r2SCAN+rVV10 gives an F atom (bonded to B) of intact adsorbed BF3 on amorphous Al2O3 with 7.2 F per nm² (coverage 0.90 per nm²) (remark: one small patch, and a learned potential made the glass; the surface is metastable, as it has a lower form; a bond of the surface opens) a F–B bond length of 1.32 Å and a height relative to the topmost heavy atom of the surface before adsorption of 0.0 Å.
r2SCAN+rVV10 predicts that an F atom (bonded to B, and to Ru of the surface; one of 2 alike) of intact adsorbed BF3 on clean RuAl(110) (1.00 nm⁻² coverage) has a F–B bond length of 1.38 Å, a length of the F-Ru bond to the substrate of 2.41 Å and a height relative to the topmost heavy atom of the surface before adsorption of 2.5 Å.
r2SCAN+rVV10 gives an F atom (bonded to B; one of 2 alike) of intact adsorbed BF3 on amorphous SiO<sub>2</sub> surface with OH at an areal density of 4.1 nm⁻² (0.69 nm⁻² coverage) (remark: one small patch, and a learned potential made the glass; the surface is metastable, as it has a lower form; at best metastable, as a reacted form is lower) a F–B bond length of 1.35 Å and a height relative to the topmost heavy atom of the surface before adsorption of 1.6 Å.
r2SCAN+rVV10 predicts that an F atom (bonded to B, and to Zn of the surface) of intact adsorbed BF3 on bare amorphous InGaZnO4 (coverage 0.86 per nm²) (remark: one small patch, and a learned potential made the glass) has a F–B bond length of 1.54 Å, a length of the F-Zn bond to the substrate of 2.02 Å and a height relative to the topmost heavy atom of the surface before adsorption of 0.0 Å.
r2SCAN+rVV10 predicts that an F atom (in BF2; bonded to B; one of 2 alike) of reacted BF3 (split into CH3BF2 (with CH3 from the slab, with no bond to the surface) and F (on Si)) on Si(111) with a full monolayer of CH<sub>3</sub> in on-top sites (0.87 nm⁻² coverage) (remark: other products may be lower) has a F–B bond length of 1.33 Å and a height relative to the topmost heavy atom of the surface before adsorption of 2.1 Å.